Fe6InSb (P4/mmm), +3.6% biaxial strain in the (001) plane, other dimensions held / PBEsol / net moment 1.8 μB/atom
MnGaAl2 (I4/mmm) / r2SCAN / net moment 0.5 μB/atom
BaVS3 (Pm-3m), at 6 GPa / PBEsol (remark: doubtful) / net moment 0.1 μB/atom
W2CrTe4Se2 (P3m1), spins alternating (10-10) planes / rev-vdW-DF2 / net moment 0.0 μB/atom